Calculations on the (10-10) hexagonal W2AlN surface [#194] (9.8-Å-thick slab) with r2SCAN yield a work function φ of 4.50 eV.
With rSCAN, we obtain for the (0001) hexagonal Pt2Si3 surface [#194] (12.1-Å-thick slab) a work function φ of 4.44 eV.
Calculations on a (110) slab of AuInSn (approx. thickness 9 Å, Al instead of the outermost In) with PBE yield a work function φ of 4.22 eV.
Calculations on a 2D slab of Hf2Zr2SeS3Te4 with PBEsol yield a work function φ of 4.98 eV.
With PBEsol, we obtain for the (100) surface of ThNi2P2 [P4/nmm] (6.1 Å film) a work function φ of 4.06 eV.
Calculations on the (001) orthorhombic Fe2CoPd surface [#63] (6.1-Å-thick slab) with PBEsol yield a work function φ of 4.84 eV.
With LDA, we obtain for the (110) surface of α-WB [I41/amd] (6.6 Å film) a work function φ of 4.93 eV.
Calculations on the (11-20) surface of LuThAl6 [P-6m2] (15.7 Å film) with r2SCAN yield a work function φ of 3.78 eV.